Al diffusion along the Cu(111)/Si-terminated 3C-SiC(111) coincidence interface, lattices matched 13:9 by surface cells, in-plane rotation 13.9°, SiC lattice strained to fit by -1.4% and -1.4%
functional: RPBE
remark: the same calculation in r2SCAN missed its lab check; an idealized interface
energy of the substitutional Al above the most stable state of Al there: 0.00 eV
energy of the pair of substitutional Al and a vacancy on Cu sites above the most stable state of Al there: 0.83 eV